DFT results

Co6 Hf1 Zn6 (Immm, No. 71) by r2SCAN => ρλ product along the least favorable axis 20.6 ×10⁻¹⁶ Ω m², spin polarisation of the current 56 %